{"formula": "α-quartz GeO2", "sg": "P3121", "case": "N on O's site next to Y on Ge's site, in its lowest form at each charge", "xc": "DD-r2SCAN", "remark": "the pair may not be bound; not checked against measurements", "relaxation volume (charge -2, Fermi level at the valence band top) [Å³]": 10.0, "relaxation volume (charge -2, Fermi level at the conduction band bottom) [Å³]": -5.2, "slope of the formation energy with tensile biaxial strain in the (001) plane (charge -2, Fermi level at the valence band top) [meV/%]": 8, "slope of the formation energy with tensile strain under uniaxial stress along [100] (charge -2, Fermi level at the valence band top, minimum over orientations) [meV/%]": -13, "slope of the formation energy with tensile strain under uniaxial stress along [100] (charge -2, Fermi level at the valence band top, maximum over orientations) [meV/%]": 32}